melt-quenched amorphous InGaZnO4 (quench rate 270 K/ps), O atom (bonded to 2 In and 1 Zn; 3.01 Å from the defect) at an O vacancy (charge 0; the missing O was bonded to 2 In and 1 Zn; nearest metals Zn at 1.7 Å, In at 1.8 Å, In at 2.3 Å, Ga at 3.2 Å and Ga at 3.2 Å) / LAK on r2SCAN geometries (remark: such values missed their lab check; a learned potential made the glass) / nuclear quadrupole coupling constant C_Q of ¹⁷O 5.58 MHz
amorphous InGaZnO_x (In/Ga/Zn molar ratio 3/1/2), O atom (bonded to 3 In and 1 Ga at 1.94 to 2.28 Å), pristine, quenched model 4 / r2SCAN with semicore states (remark: such values missed their lab check; a learned potential made the glass) / nuclear quadrupole coupling constant C_Q of ¹⁷O -2.88 MHz